Within PBEsol on HSE06 geometries, the B_Mg–Li_Mg center in periclase (MgO) (charge +1, spin 1/2, about Cs symmetry, nucleus: Mg with 6 O at 2.04 to 2.14 Å, 2.14 Å from the atom with the most spin, mean of 2 alike) (remark: HSE06, which gave the structure, may spread the hole too far; the isotropic part lacks core polarization) is found to have a ²⁵Mg Fermi contact term a_iso of 1.85 MHz and an anisotropic ²⁵Mg hyperfine coupling constant b (A∥ = a + 2b) of -0.10 MHz.
Mg on In's site next to Mo on In's site in bixbyite In2O3 [Ia-3] (charge +1, spin 1/2, on the In site with 6 O at a mean 2.18 Å and the In site with 6 O at a mean 2.19 Å, about C1 symmetry, nucleus: Mg with 5 O at 2.04 to 2.18 Å, part of the defect, 3.45 Å from the atom with the most spin) was studied in r2SCAN on HSE06 geometries (remark: the isotropic part lacks core polarization), where its ²⁵Mg Fermi contact term a_iso equals -0.52 MHz and its anisotropic ²⁵Mg hyperfine coupling constant b (A∥ = a + 2b) equals -0.11 MHz.